Simulation summary

Y₆RuRh₅ (space group #65), neutral yttrium-on-rhodium antisite (site 1 of 3), 36-atom simulation cell; PBEsol; density of states within about 0.4 eV of the Fermi energy: 0.483 states/eV per atom
B₅PAs₂Sb₂ (space group #44), (010) facet, 5.2 Å thin film; PBEsol; computed energy gap: 0.00 eV
MgIr₄ (space group #87), (110) facet, 4.3 Å thin film; PET-MAD-S 1.6 (machine-learned potential); γ_surf: 2.81 J/m^2
La₂Ru₂GeSi (space group #99), neutral germanium-on-silicon antisite, 24-atom simulation cell; PBEsol; density of states within about 0.4 eV of the Fermi energy: 0.701 states/eV per atom
YIn₅O₉ (space group #8); SevenNet-l3i5 (machine-learned potential) (remark: doubtful: the cell and its end members may not have kept one structure); alloy formation enthalpy from the C2/m parent compounds Y₂O₃ and In₂O₃: 1.473 meV per atom
MgHf₂Ga₉ (space group #123), titanium incorporated on the hafnium sublattice, 1 out of 8; MACE-MPA-0 (machine-learned potential); ΔE_sub: 0.18 eV
Ti₂RhNiSb₂ (space group #160), neutral nickel vacancy, 24-atom simulation cell; HSE03; density of states within about 0.4 eV of the Fermi energy: 0.267 states/eV per atom
Ta₂MoGa (space group #123), aluminum incorporated on the gallium sublattice, 1 out of 8; PET-MAD-S 1.6 (machine-learned potential); ΔE_sub: 0.04 eV
AlB2-type tantalum diboride; PBEsol; density of states within about 0.2 eV of the Fermi energy: 0.327 states/eV per atom; mean magnitude of the group velocity on the Fermi surface: 8.884 10⁵ m/s
silver ferrite (space group #15), (001) facet, 9.9 Å thin film; PBEsol; mean distance to the closest neighbouring atom: 1.933 angstrom; slab thickness between the outermost nuclei: 8.304 angstrom; minimum interatomic distance: 1.834 angstrom
MgPb2SnTe4 (space group P2/m), neutral Pb vacancy (site 2 of 2), 32-atom cell, from the pure elements; PET-MAD-S 1.6 (machine-learned potential); formation enthalpy: 0.74 eV
ordered HgSe₀.₅Te₀.₅ (space group #115), antimony incorporated on the selenium sublattice, 1 out of 8; HSE06 (remark: doubtful: it includes the strain energy of another functional's geometry); ΔE_sub: 1.38 eV
Y5Zr3N8 (space group R-3m), neutral Zr vacancy, 32-atom cell; r²SCAN; density of states within about 0.4 eV of the Fermi energy: 0.121 states/eV per atom
tetragonal strontium molybdate, scandium incorporated on the molybdenum sublattice, 1 out of 4; r²SCAN; computed widest band gap in the vicinity of the Fermi level: 2.621 eV; computed energy gap between occupied and unoccupied states: 0.429 eV
chalcopyrite ZnSnAs2 (space group I-42d), Re substituting for Sn, 1 in 8; r²SCAN+D3(BJ) (remark: doubtful: it includes the strain energy of another functional's geometry); ΔE_sub: 2.42 eV
TaNb₂CN₂ (space group #156), neutral niobium-on-tantalum antisite (site 2 of 2), 48 atoms per supercell, pure elements as reference; PET-OMat-S (machine-learned potential); formation enthalpy: 0.12 eV